DFT results

Formula	Symmetry	System	Functional	Remark	Result
AlGaN2	P3m1	+2.4% uniaxial strain along [0001]	AM05	-	mh* (harmonic average over directions) 0.566 m_0; E_strained − E_unstrained 6.717 meV/atom; axial stress under uniaxial loading (tensile positive) 8.222 GPa
Pb2CdS2Se	C2, monoclinic	-	SOGGA	-	mh* (harmonic average over directions) 0.250 m_0
Zr3TiO8	I-42m	-0.8% biaxial strain in the (001) plane	DFT-r2SCAN	-	mh* (harmonic average over directions) 1.641 m_0
LiCuBi2O2S2	P-4m2, tetragonal	-	r2SCAN+D3(BJ)	-	mh* (harmonic average over directions) 1.019 m_0; optical transition energy (median) 4.958 eV
C12H6Te6	C2/c	-	r2SCAN+D3(BJ)-ATM+SOC	-	mh* (harmonic average over directions) 0.944 m_0
C6H6BIO2	P-1, triclinic	under 0.5 GPa	r2SCAN+D3(BJ)	-	mh* (harmonic average over directions) 3.070 m_0
ordered Cd0.5Mg0.5Se	Cmc2_1, orthorhombic	-	DFT-PBEsol	doubtful	mh* (harmonic average over directions) 0.442 m_0
C5H4Br2OS2	C2/c	at 3 GPa	vdW-DF-cx	-	mh* (harmonic average over directions) 0.802 m_0
BiSCl	Pnma, orthorhombic	at the lattice parameters of BiSBr	PBEsol+D3(BJ)	-	mh* (harmonic average over directions) 0.889 m_0
C5H5BO4	P2_1/c, monoclinic	-	r2SCAN+D3(BJ)-ATM	-	mh* (harmonic average over directions) 2.401 m_0
YbYO4	Cm, monoclinic	-	DFT-PBEsol	doubtful	mh* (harmonic average over directions) 1.915 m_0
TlAuSe	Cmcm	on the lattice of KAuSe	DFT (LDA)	doubtful: it relaxed to a cell whose proportions differ from the given one's by over 8%	mh* (harmonic average over directions) 0.612 m_0